Relaxed structures from a DFT study of H on N's site at the threading mixed (a+c) dislocation in AlN (P63mc)

They can include metastable forms and reference structures, such as a clean host or a free molecule. Learned potentials proposed many of the starting structures, and made any amorphous part.

The defect in the dipole's cell (Al336HN335, charge +1, net moment 1 μB), relaxed in r2SCAN:
672
Lattice="18.421 -18.8895 1.8583 18.7425 18.8895 -2.6399 0 0 9.9566" pbc="T T T"
N 22.896 11.658 -1.543
Al 27.483 7.239 -1.418
N 16.71 11.747 -1.439
N 19.836 11.698 -1.412
Al 25.936 9.857 -1.274
N 21.57 14.377 -1.268
N 15.377 14.524 -1.297
N 18.501 14.418 -1.218
Al 26.064 4.583 -1.056
Al 24.432 7.211 -1.087
Al 13.517 9.903 -1.137
Al 15.117 7.194 -0.992
Al 22.877 9.874 -1
Al 24.464 12.523 -1.019
N 20.4 17.101 -0.953
Al 23.033 4.522 -0.851
Al 18.262 7.212 -0.881
Al 21.368 7.202 -0.912
Al 16.664 9.918 -0.924
Al 19.792 9.894 -0.883
Al 15.169 12.676 -0.882
N 17.323 17.162 -0.919
Al 27.891 2.036 -0.783
Al 16.835 4.512 -0.798
Al 19.957 4.518 -0.774
Al 18.317 12.6 -0.768
Al 21.414 12.571 -0.812
Al 24.838 1.859 -0.692
Al 34.494 0.987 -0.615
Al 31.408 1.24 -0.647
Al 18.678 1.819 -0.585
Al 21.762 1.821 -0.615
Al 20.098 15.288 -0.552
Al 29.56 -0.476 -0.521
Al 17.028 15.343 -0.546
Al 26.613 -0.77 -0.421
N 31.869 4.675 -0.311
Al 18.926 18.018 -0.241
Al 28.384 -3.343 -0.074
Al 9.442 0.452 -0.067
Al 33.411 3.706 -0.087
N 7.097 4.416 -0.01
Al 6.555 0.779 0.063
Al 3.499 0.869 0.076
Al 13.177 -3.683 0.23
N 28.971 4.65 0.315
N 8.834 7.101 0.304
Al 5.431 3.538 0.395
N 10.374 4.273 0.481
N 27.433 7.254 0.462
N 10.402 9.915 0.456
N 8.718 -4.667 0.63
Al 8.621 3.431 0.607
N 25.895 9.884 0.61
Al 11.765 -6.373 0.703
Al 30.37 -6.383 0.663
Al 30.543 3.901 0.721
Al 7.192 6.205 0.703
N 11.965 7.119 0.66
N 7.171 -7.275 0.788
N 26.05 4.559 0.824
N 24.411 7.212 0.8
N 13.531 9.937 0.778
Al 29.011 6.41 0.876
N 15.129 7.19 0.92
N 22.85 9.89 0.892
N 24.412 12.563 0.869
Al 10.254 -9.02 0.97
Al 10.272 -3.876 0.994
N 32.681 -1.552 0.989
N 13.678 4.412 0.966
N 23.043 4.507 1.041
Al 10.361 6.12 1.046
N 18.27 7.208 1.023
N 21.365 7.201 0.983
Al 27.469 9.011 1.034
N 16.667 9.924 0.984
N 19.781 9.905 1.016
N 15.171 12.684 1.027
N 27.945 1.955 1.101
N 16.855 4.494 1.11
N 19.974 4.505 1.126
N 18.297 12.622 1.135
N 21.377 12.598 1.084
Al 8.744 -6.415 1.199
N 5.825 -4.575 1.169
N 31.442 1.37 1.247
N 24.873 1.823 1.208
Al 11.937 8.965 1.207
N 29.562 -0.525 1.345
N 34.514 1.048 1.29
N 12.503 1.612 1.33
N 15.607 1.763 1.311
N 18.702 1.8 1.317
N 21.79 1.801 1.286
Al 25.979 6.348 1.3
N 20.042 15.323 1.347
Al 32.475 -3.339 1.373
Al 27.616 3.746 1.378
Al 13.558 6.254 1.424
Al 24.409 8.986 1.368
Al 13.56 11.749 1.407
N 16.968 15.362 1.358
N 7.797 -1.968 1.501
N 20.519 -0.908 1.518
N 23.598 -0.9 1.492
N 26.661 -0.835 1.47
Al 12.162 3.437 1.543
Al 22.928 6.305 1.539
Al 15.088 9.009 1.478
Al 22.916 11.652 1.546
N 4.732 -1.834 1.615
N 11.321 -1.33 1.632
N 14.352 -0.995 1.631
N 17.436 -0.919 1.561
Al 24.613 3.633 1.629
Al 16.719 6.309 1.603
Al 19.841 6.309 1.635
Al 18.23 9.008 1.594
Al 21.336 8.988 1.558
Al 16.714 11.717 1.627
N 22.324 -14.387 1.718
N 19.206 -14.339 1.735
Al 7.387 -3.749 1.729
N 19.236 -3.614 1.743
N 22.33 -3.617 1.714
Al 34.305 -0.767 1.667
Al 15.322 3.58 1.717
Al 21.549 3.611 1.744
Al 19.841 11.683 1.668
N 18.875 18.055 1.656
N 25.453 -3.591 1.758
N 28.623 -3.472 1.788
Al 31.319 -0.503 1.786
N 9.415 0.486 1.795
Al 18.452 3.611 1.772
N 33.385 3.786 1.784
Al 21.562 14.355 1.818
Al 15.372 14.451 1.821
N 16.15 -14.273 1.891
N 20.93 -11.687 1.873
N 24.079 -11.736 1.931
N 22.545 -9.02 1.928
N 20.933 -6.318 1.864
N 24.057 -6.321 1.894
N 16.17 -3.635 1.857
Al 23.372 0.92 1.92
Al 26.479 1.002 1.859
Al 29.594 1.412 1.916
Al 18.49 14.39 1.865
Al 18.844 -17.976 1.969
N 17.833 -11.646 1.972
N 19.427 -8.993 1.953
N 17.839 -6.309 1.953
Al 4.405 -3.643 1.99
N 6.564 0.82 1.952
Al 14.128 0.833 2.008
N 3.518 0.898 1.974
Al 17.197 0.897 1.985
Al 20.28 0.906 1.964
N 16.339 -8.981 2.125
N 25.691 -9.027 2.05
N 27.21 -6.265 2.066
N 13.151 -3.759 2.096
Al 28.297 -1.634 2.136
Al 33.046 2.006 2.052
Al 20.383 17.075 2.126
Al 20.732 -15.295 2.224
N 14.766 -11.609 2.242
N 14.776 -6.342 2.178
Al 19.012 -1.802 2.198
Al 22.093 -1.798 2.164
Al 25.184 -1.758 2.16
Al 11.175 0.521 2.179
Al 17.316 17.128 2.159
Al 17.663 -15.256 2.306
Al 15.945 -1.825 2.277
Al 9.491 -1.493 2.337
Al 6.351 -1.017 2.286
N 5.455 3.574 2.303
Al 22.471 -12.617 2.427
N 13.265 -8.974 2.442
Al 17.734 -4.507 2.444
Al 20.802 -4.507 2.363
Al 23.913 -4.498 2.374
Al 12.9 -1.969 2.393
Al 3.254 -0.922 2.351
Al 19.371 -12.58 2.454
Al 20.978 -9.903 2.508
Al 19.398 -7.2 2.516
Al 22.496 -7.213 2.481
N 30.41 -6.192 2.51
Al 27.103 -4.407 2.473
N 8.641 3.441 2.499
N 30.409 3.703 2.488
Al 16.316 -12.536 2.641
Al 17.896 -9.879 2.615
Al 24.097 -9.932 2.552
Al 25.63 -7.195 2.581
N 11.713 -6.342 2.581
Al 14.716 -4.553 2.647
N 7.222 6.226 2.613
N 11.724 -11.598 2.659
Al 16.341 -7.204 2.686
Al 8.197 1.594 2.656
Al 5.116 1.744 2.666
Al 2.037 1.805 2.675
Al 27.234 -9.955 2.751
N 10.145 -3.657 2.765
Al 31.956 4.607 2.804
N 28.955 6.365 2.756
Al 14.837 -9.855 2.874
N 10.203 -8.996 2.851
Al 28.757 -7.143 2.885
N 27.422 8.983 2.917
Al 13.294 -12.48 3.031
Al 13.294 -7.208 3.004
Al 30.583 -4.329 3.044
N 10.417 6.127 2.969
N 8.688 -6.361 3.078
Al 11.703 -4.553 3.098
Al 7.1 4.374 3.053
N 11.97 8.963 3.123
N 32.325 -3.384 3.21
N 27.522 3.665 3.244
N 25.928 6.312 3.186
Al 11.786 -9.853 3.258
N 13.583 6.245 3.334
N 24.37 8.968 3.257
N 13.55 11.786 3.31
Al 10.262 -7.248 3.445
N 12.141 3.451 3.435
Al 29.081 4.624 3.43
N 22.888 6.281 3.433
Al 8.802 7.082 3.366
N 15.095 9.02 3.388
N 22.895 11.658 3.435
N 24.551 3.59 3.52
N 16.711 6.301 3.508
N 19.816 6.294 3.535
N 18.222 9.012 3.497
N 21.314 8.983 3.453
Al 10.366 9.893 3.527
N 16.714 11.741 3.535
N 7.286 -3.662 3.595
N 34.26 -0.749 3.556
N 15.3 3.563 3.624
N 21.502 3.579 3.643
Al 10.414 4.292 3.565
Al 27.482 7.24 3.561
N 19.836 11.697 3.567
Al 8.838 -4.625 3.748
N 31.316 -0.544 3.658
N 18.417 3.588 3.676
Al 11.946 7.119 3.719
Al 25.936 9.858 3.704
N 21.568 14.377 3.712
N 15.369 14.49 3.72
N 23.327 0.879 3.82
N 26.436 0.948 3.761
N 29.546 1.315 3.804
Al 13.498 9.931 3.848
N 18.494 14.417 3.768
N 18.862 -17.944 3.87
Al 7.221 -7.257 3.886
N 4.334 -3.596 3.881
N 14.101 0.799 3.903
N 17.161 0.864 3.884
N 20.239 0.873 3.864
N 33.032 2.047 3.934
Al 26.065 4.58 3.922
Al 24.433 7.21 3.892
N 28.263 -1.713 4.038
Al 13.654 4.45 4.027
Al 15.113 7.198 3.987
Al 22.876 9.873 3.979
Al 24.463 12.523 3.96
N 20.399 17.099 4.028
N 20.749 -15.268 4.126
N 18.973 -1.836 4.096
N 22.058 -1.832 4.064
N 25.156 -1.8 4.06
Al 32.679 -1.627 4.061
N 11.155 0.554 4.054
Al 23.035 4.52 4.127
Al 18.262 7.212 4.098
Al 21.368 7.201 4.066
Al 16.662 9.915 4.055
Al 19.792 9.893 4.096
Al 15.158 12.641 4.1
N 17.32 17.154 4.062
N 17.669 -15.221 4.201
N 15.904 -1.864 4.173
N 9.432 -1.382 4.239
N 6.291 -0.961 4.189
Al 27.898 2.027 4.199
Al 16.835 4.513 4.18
Al 19.958 4.517 4.205
Al 18.314 12.597 4.212
Al 21.413 12.571 4.167
N 19.371 -12.56 4.35
N 22.485 -12.594 4.33
Al 5.842 -4.598 4.268
N 17.692 -4.536 4.338
N 20.774 -4.53 4.262
N 23.899 -4.522 4.279
N 12.88 -2.024 4.271
N 3.197 -0.876 4.251
Al 31.414 1.236 4.335
Al 24.846 1.851 4.286
N 20.974 -9.895 4.407
N 19.375 -7.209 4.412
N 22.49 -7.22 4.385
N 27.087 -4.448 4.395
Al 29.581 -0.505 4.445
Al 34.507 0.996 4.368
Al 12.504 1.675 4.4
Al 15.59 1.791 4.386
Al 18.679 1.818 4.393
Al 21.766 1.82 4.363
Al 17.007 15.336 4.442
Al 20.091 15.286 4.428
N 16.298 -12.512 4.528
N 17.875 -9.872 4.507
N 24.111 -9.925 4.459
N 25.646 -7.208 4.493
N 14.654 -4.588 4.531
Al 26.654 -0.806 4.544
N 8.146 1.661 4.547
Al 17.383 -17.027 4.596
N 16.298 -7.217 4.574
Al 7.746 -2.043 4.601
Al 17.419 -0.895 4.639
Al 20.497 -0.889 4.595
Al 23.578 -0.876 4.571
N 1.992 1.846 4.574
N 5.074 1.792 4.565
N 27.268 -9.959 4.666
Al 4.706 -1.866 4.694
Al 11.293 -1.212 4.729
Al 14.338 -0.954 4.708
N 31.873 4.682 4.668
Al 18.92 18.014 4.737
Al 19.247 -14.368 4.818
Al 22.346 -14.416 4.792
N 14.797 -9.862 4.76
N 28.804 -7.162 4.781
Al 19.222 -3.596 4.821
Al 22.308 -3.598 4.786
Al 25.427 -3.562 4.815
N 13.246 -12.503 4.909
N 13.236 -7.236 4.888
Al 20.923 -6.304 4.942
N 30.296 -4.346 4.907
Al 16.169 -3.609 4.942
Al 9.443 0.452 4.911
Al 33.412 3.709 4.891
Al 16.212 -14.306 4.984
Al 20.944 -11.698 4.951
Al 24.071 -11.749 5
Al 19.436 -8.99 5.035
Al 22.537 -9.018 5.002
Al 17.843 -6.296 5.037
Al 24.033 -6.306 4.968
N 11.618 -4.634 4.966
Al 28.603 -3.463 4.994
Al 6.557 0.78 5.041
N 7.098 4.416 4.969
Al 17.868 -11.658 5.059
N 11.738 -9.877 5.14
Al 25.665 -9.029 5.116
Al 27.167 -6.247 5.133
Al 3.503 0.87 5.055
Al 16.366 -8.978 5.214
Al 13.177 -3.683 5.208
Al 14.82 -11.629 5.335
N 10.203 -7.279 5.324
Al 14.797 -6.322 5.272
N 28.966 4.658 5.291
N 8.835 7.103 5.284
Al 5.432 3.538 5.374
N 27.431 7.257 5.44
N 10.398 9.92 5.445
Al 13.309 -8.984 5.537
Al 30.332 -6.164 5.486
N 10.375 4.273 5.46
N 8.718 -4.667 5.608
Al 8.622 3.431 5.585
N 11.964 7.122 5.638
N 25.893 9.885 5.589
Al 11.765 -6.373 5.681
Al 30.54 3.919 5.692
Al 7.193 6.206 5.682
Al 11.783 -11.623 5.758
N 7.171 -7.275 5.767
N 26.049 4.561 5.802
N 24.41 7.213 5.778
N 13.512 9.957 5.763
N 24.41 12.564 5.848
Al 10.254 -9.019 5.948
N 13.678 4.414 5.944
Al 29.009 6.415 5.856
N 15.125 7.197 5.898
N 22.848 9.891 5.871
Al 10.272 -3.876 5.973
N 32.67 -1.575 5.966
N 23.042 4.509 6.019
Al 10.361 6.122 6.024
N 18.268 7.211 6.001
N 21.363 7.202 5.962
Al 27.468 9.013 6.013
N 16.664 9.929 5.961
N 19.778 9.907 5.995
N 15.147 12.67 6.005
N 5.824 -4.575 6.148
N 27.946 1.958 6.082
N 16.854 4.497 6.088
N 19.973 4.506 6.105
N 18.283 12.622 6.114
N 21.372 12.599 6.063
Al 8.744 -6.415 6.178
Al 32.37 -3.375 6.195
N 31.448 1.351 6.232
N 24.869 1.827 6.184
Al 11.933 8.97 6.181
N 29.56 -0.537 6.318
N 34.514 1.035 6.274
N 12.503 1.613 6.308
N 15.606 1.764 6.29
N 18.701 1.801 6.295
N 21.788 1.803 6.263
Al 25.978 6.349 6.278
Al 24.407 8.987 6.347
Al 13.5 11.799 6.337
N 20.018 15.322 6.326
N 16.899 15.357 6.334
N 26.65 -0.828 6.438
Al 27.616 3.749 6.355
Al 13.557 6.256 6.401
Al 15.079 9.022 6.447
N 17.339 -16.99 6.493
N 7.797 -1.968 6.48
N 17.436 -0.918 6.539
N 20.517 -0.907 6.496
N 23.593 -0.897 6.469
Al 12.162 3.438 6.521
Al 22.927 6.307 6.517
Al 21.334 8.989 6.536
Al 22.912 11.653 6.524
N 4.732 -1.834 6.594
N 11.321 -1.329 6.611
N 14.352 -0.995 6.609
Al 34.291 -0.785 6.644
Al 24.611 3.636 6.606
Al 16.716 6.313 6.579
Al 19.84 6.311 6.613
Al 18.225 9.011 6.572
Al 16.696 11.724 6.608
Al 19.833 11.686 6.646
N 18.856 18.051 6.633
N 22.325 -14.387 6.696
N 19.209 -14.338 6.714
Al 7.386 -3.749 6.708
N 19.235 -3.614 6.72
N 22.326 -3.616 6.689
N 25.44 -3.586 6.723
Al 15.322 3.581 6.695
Al 18.45 3.613 6.75
Al 21.547 3.612 6.722
Al 15.244 14.452 6.74
N 20.933 -6.317 6.842
N 16.17 -3.634 6.835
Al 31.314 -0.512 6.768
N 9.415 0.486 6.773
Al 26.472 1.008 6.827
N 33.386 3.781 6.761
Al 18.45 14.392 6.837
Al 21.549 14.357 6.795
Al 18.851 -17.974 6.948
N 16.152 -14.271 6.87
N 20.931 -11.686 6.851
N 24.079 -11.736 6.909
N 19.427 -8.992 6.931
N 22.545 -9.02 6.906
N 17.838 -6.309 6.931
N 24.055 -6.321 6.875
N 28.586 -3.452 6.901
N 6.565 0.82 6.93
Al 20.279 0.907 6.941
Al 23.369 0.922 6.896
Al 29.599 1.419 6.889
N 17.834 -11.645 6.95
N 25.689 -9.027 7.027
N 27.198 -6.26 7.044
Al 4.402 -3.643 6.969
Al 14.128 0.833 6.986
N 3.518 0.898 6.953
Al 17.196 0.897 6.963
Al 33.048 2 7.026
N 16.34 -8.98 7.103
N 13.15 -3.758 7.074
Al 22.089 -1.797 7.14
Al 25.173 -1.754 7.131
Al 28.258 -1.593 7.111
Al 17.289 17.122 7.133
Al 20.37 17.075 7.102
Al 20.734 -15.294 7.203
N 14.767 -11.607 7.22
N 14.775 -6.342 7.156
Al 19.011 -1.802 7.176
Al 11.175 0.522 7.157
Al 17.666 -15.253 7.286
Al 20.799 -4.507 7.34
Al 23.901 -4.496 7.345
Al 15.944 -1.825 7.255
Al 9.491 -1.492 7.315
Al 6.35 -1.017 7.265
Al 3.252 -0.923 7.33
N 5.456 3.574 7.281
Al 19.372 -12.579 7.432
Al 22.471 -12.617 7.405
N 13.265 -8.973 7.42
N 30.363 -6.12 7.423
Al 17.733 -4.507 7.423
Al 27.028 -4.415 7.447
Al 12.9 -1.969 7.371
Al 20.978 -9.903 7.486
Al 24.097 -9.932 7.529
Al 19.398 -7.2 7.494
Al 22.494 -7.213 7.46
N 8.641 3.442 7.478
N 30.409 3.699 7.456
Al 16.317 -12.534 7.62
N 11.724 -11.596 7.638
Al 17.897 -9.879 7.593
Al 25.627 -7.199 7.559
N 11.713 -6.342 7.56
Al 14.715 -4.552 7.625
Al 8.197 1.594 7.634
Al 5.116 1.744 7.644
N 7.223 6.227 7.591
Al 27.234 -9.951 7.726
Al 16.34 -7.203 7.664
Al 30.207 -4.242 7.711
N 10.144 -3.657 7.744
Al 2.036 1.804 7.654
N 28.956 6.363 7.735
N 10.203 -8.995 7.829
Al 28.775 -7.12 7.815
Al 31.957 4.602 7.781
Al 14.838 -9.853 7.852
N 10.417 6.128 7.947
N 27.422 8.983 7.896
Al 13.296 -12.475 8.01
Al 13.294 -7.208 7.982
N 32.055 -3.494 8.047
Al 7.1 4.374 8.032
N 8.687 -6.36 8.056
Al 11.703 -4.553 8.076
N 11.971 8.964 8.102
Al 11.786 -9.851 8.237
N 27.522 3.672 8.221
N 25.927 6.314 8.164
N 24.37 8.969 8.235
N 13.584 6.246 8.313
Al 8.802 7.081 8.344
N 13.564 11.779 8.269
Al 10.262 -7.247 8.423
N 12.14 3.452 8.412
Al 29.085 4.622 8.41
N 22.888 6.282 8.412
N 15.105 9.014 8.359
N 21.314 8.983 8.432
N 34.218 -0.775 8.532
N 24.549 3.594 8.498
Al 10.413 4.291 8.542
N 16.713 6.3 8.485
N 19.816 6.295 8.513
N 18.222 9.013 8.475
Al 10.362 9.883 8.502
N 7.282 -3.662 8.574
N 31.286 -0.547 8.642
N 15.299 3.563 8.602
N 21.501 3.58 8.621
Al 8.836 -4.624 8.727
N 26.423 0.964 8.732
N 18.417 3.588 8.654
Al 11.945 7.116 8.699
N 18.862 -17.947 8.849
N 20.236 0.873 8.842
N 23.322 0.883 8.798
N 29.541 1.329 8.778
Al 7.219 -7.256 8.865
N 4.326 -3.597 8.86
N 14.1 0.8 8.881
N 17.16 0.865 8.862
N 33.027 2.044 8.907
N 22.05 -1.832 9.042
N 25.14 -1.794 9.036
Al 32.621 -1.653 9.043
N 28.211 -1.638 9.006
N 11.154 0.554 9.032
Al 13.654 4.45 9.005
N 20.75 -15.268 9.105
N 18.969 -1.836 9.075
N 17.669 -15.225 9.181
Al 5.837 -4.596 9.247
N 20.766 -4.532 9.24
N 12.879 -2.024 9.249
N 15.903 -1.864 9.151
N 9.43 -1.382 9.217
N 6.287 -0.961 9.167
N 3.189 -0.877 9.229
N 19.37 -12.561 9.328
N 22.485 -12.594 9.308
N 17.689 -4.536 9.316
N 23.873 -4.523 9.252
N 20.973 -9.896 9.386
N 24.112 -9.925 9.437
N 19.374 -7.211 9.39
N 22.489 -7.222 9.363
N 26.992 -4.451 9.353
H 29.777 -4.173 9.357
Al 12.503 1.675 9.379
Al 15.589 1.791 9.364
N 16.298 -12.514 9.506
N 17.875 -9.873 9.485
N 25.65 -7.21 9.473
N 14.653 -4.589 9.509
Al 23.564 -0.872 9.55
N 8.144 1.661 9.525
N 5.072 1.791 9.543
Al 17.382 -17.032 9.574
N 27.267 -9.954 9.644
N 16.297 -7.218 9.553
Al 7.743 -2.043 9.579
Al 17.417 -0.895 9.617
Al 20.492 -0.888 9.574
N 1.987 1.845 9.553
N 14.797 -9.864 9.738
Al 4.7 -1.866 9.671
Al 11.292 -1.212 9.706
Al 14.337 -0.954 9.686
Al 19.247 -14.37 9.796
Al 22.346 -14.416 9.771
N 28.837 -7.122 9.757
Al 19.217 -3.596 9.801
Al 22.293 -3.597 9.767
Al 25.372 -3.556 9.809
N 13.247 -12.506 9.888
Al 20.944 -11.699 9.93
N 13.236 -7.237 9.866
Al 20.921 -6.305 9.92
Al 24.03 -6.306 9.945
N 11.618 -4.634 9.944
Al 16.167 -3.609 9.921
Al 16.211 -14.309 9.962
Al 17.868 -11.659 10.037
Al 24.071 -11.749 9.979
Al 19.436 -8.991 10.013
Al 22.536 -9.019 9.981
Al 17.842 -6.297 10.015
N 11.739 -9.878 10.118
Al 25.663 -9.029 10.097
Al 27.159 -6.235 10.117
Al 16.366 -8.979 10.193
Al 14.82 -11.631 10.315
N 10.203 -7.279 10.302
Al 14.796 -6.322 10.251
Al 13.309 -8.985 10.515
Al 11.784 -11.624 10.737
N 17.33 -16.997 11.47
